With MACE-MPA-0 (machine-learned potential), we obtain for Mg4BiSe2Cl [I4/mmm, tetragonal] an elastic constant C44 of 23.30 GPa, a Poisson's ratio (Hill average) of 0.277, a longitudinal speed of sound in a polycrystal of 4.158 km/s, a transverse speed of sound in a polycrystal of 2.311 km/s and an elastic Debye temperature of 269.2 K.